Simulation summary

Within r²SCAN+rVV10 shifted to the HSE06 gap, potassium trithiostannate [P-1] is found to have an energy at which direct absorption first reaches 1 per micrometre of 3.44 eV, a calculated absorption edge offset above E_g of 0.06 eV, an energy at which direct absorption first reaches 10 per micrometre of 3.89 eV, an optical absorption coefficient for vertical transitions at a wavelength of 589 nm of 0.00 per μm and a theoretical maximum power conversion efficiency of a 0.5 μm thick solar cell from direct absorption of 1.5 %.
Within DFT (r2SCAN), Nb3Cr8Si8 [Pnma] is found to have a Fermi-level density of states of 0.57 per eV per atom.
Within DFT (r2SCAN), MnScCr2Se6 [R3] is found to have an elastic constant C15 of 7.5 GPa.
BaZnAs [C2/m] was studied in r²SCAN+rVV10, where its Ba 5p electron count per atom (filled states) equals 6.0, its E_F-referenced center of mass of the occupied Ba 5p partial DOS equals -13.93 eV, its Zn 3d electron count per atom (filled states) equals 10, its E_F-referenced center of mass of the occupied Zn 3d partial DOS equals -7.68 eV, its As 4s electron count per atom (filled states) equals 1.8 and its E_F-referenced center of mass of the occupied As 4s partial DOS equals -10.60 eV.
silver difluoride [Immm] was studied in r²SCAN+rVV10, where its m_e* equals 3.40 m_e.
ZrTiCoIr [F-43m] was studied in DFT (r2SCAN), where its shear modulus equals 66.9 GPa, its Young modulus equals 179 GPa, its Poisson coefficient equals 0.34, its ρ equals 10.2 g/cc, its bulk modulus equals 181 GPa and its universal elastic anisotropy index equals 0.00.
Ca2ScAu4Ga3 [P-4m2] was studied in DFT (r2SCAN), where its Ca-3d N(E_F) per eV per Ca atom equals 0.42, its Sc-3d N(E_F) per eV per Sc atom equals 0.98, its Au-5d N(E_F) per eV per Au atom equals 0.11, its Ga-4s N(E_F) per eV per Ga atom equals 0.060 and its Ga-4p N(E_F) per eV per Ga atom equals 0.63.
V3Fe4Al [Pmmm] was studied in DFT (r2SCAN), where its Al magnetic moment equals -0.06 μ_B.
Within r²SCAN shifted to the HSE06 gap with spin–orbit coupling, CsUO3Cl [P21/m] is found to have a refractive index (589 nm, 26° from c) of 1.81, an index of refraction at 11° to the a-axis for a wavelength of 589 nm of 1.84 and a refractive index along the b axis at 589 nm of 1.91.
Mg4V2O9 [P-3c1] was studied in r²SCAN shifted to the HSE06 gap, where its index of refraction at 589 nm for light polarized perpendicular to the c-axis equals 2.31 and its n (E ∥ c, λ = 589 nm) equals 2.22.
CoReF6 [R-3] was studied in hybrid DFT (HSE06), where its calculated E_g^dir equals 4.46 eV.
Within DFT (r2SCAN), Sc8IrPd2 [C2/m] is found to have a Fermi-level density of states of 0.80 per eV per atom.